First-principles data

[r²SCAN] tetragonal Ba5Sb in No. 123: cohesive energy = 2.59 eV/atom, states at Fermi level = 0.51 per eV per atom, unenhanced Sommerfeld coefficient = 7.26 mJ/(mol K²), density = 3.80 g/cm³, states at Fermi level with spin-orbit coupling = 0.51 per eV per atom
[HSE06] Tl3SmBi2S6 in C2/m (remark: 4f levels left out): theoretical band gap with spin-orbit coupling = 1.20 eV, theoretical least direct gap with spin-orbit coupling = 1.60 eV
[r²SCAN] AgGaGeS4 in I-4: rms displacement at 298 K (Ag, c) = 0.154 Å, rms displacement at 298 K (Ag, perpendicular to c) = 0.152 Å, rms displacement at 298 K (Ga, c) = 0.105 Å, rms displacement at 298 K (Ga, perpendicular to c) = 0.101 Å, rms displacement at 298 K (Ge, c) = 0.094 Å, rms displacement at 298 K (Ge, perpendicular to c) = 0.102 Å
[r²SCAN] SrIrPdGaSn in P4/nmm: quadrupole coupling size (Ir) = 93.0 MHz, highest NQR line (Ir) = 46.5 MHz
[r2SCAN+rVV10] orthorhombic Ba3Ni in No. 63: plasma frequency = 1.66 eV, rms Fermi velocity = 2.46 ×10⁵ m/s, resistivity times mean free path = 46.3 ×10⁻¹⁶ Ω m², lowest plasma frequency = 1.25 eV, highest plasma frequency = 2.24 eV, resistivity times mean free path along best axis = 25.4 ×10⁻¹⁶ Ω m²
[r2SCAN with spin–orbit coupling] TaVPd4 in Pmmm: magnetic anisotropy constant = 0.23 MJ/m³, magnetic anisotropy energy = 0.13 meV per magnetic atom
[DD-RSH-CAM] monoclinic Ca6Sb2AsP in No. 14, lithium substitutional on calcium (Li_Ca), 4e Wyckoff site, (x, y, z) = (0.37, 0.05, 0.25) (remark: further charges may be stable): transition level above valence band (0/-1) = 0.31 eV, transition level below conduction band (0/-1) = 1.57 eV
[r²SCAN] Tb–AlGaN2 (000-1) interface: interface energy = -2.12 J/m²
[r²SCAN] orthorhombic Na2MgSiO4 in No. 33, for T = 300 K: lattice thermal conductivity (a) = 1.2 W/(m K)
[HSE06 with spin–orbit coupling] W2MoS6 in P3m1: undoped conductivity over relaxation time (600 K) = 9.9e-06 ×10¹⁸ per Ω m s
[r2SCAN with HSE06 band edges] monoclinic ScVO2(SeO3)2 in No. 14, chromium substitutional on scandium (Cr_Sc), at the chemical potential limit most favorable to the defect: formation energy with Fermi level at valence band top (charge +2) = -0.25 eV, formation energy with Fermi level at valence band top (charge +1) = -0.13 eV
[r2SCAN+rVV10] orthorhombic O in No. 69: electron density of states mass = 6.0 m_e, effective density of conduction states at 300 K = 3.6e+20 per cm³, distance to the next conduction band of its spin = 0.26 eV, hole mass = 4.0 m_e, hole density of states mass = 6.5 m_e, effective density of valence states at 300 K = 4.2e+20 per cm³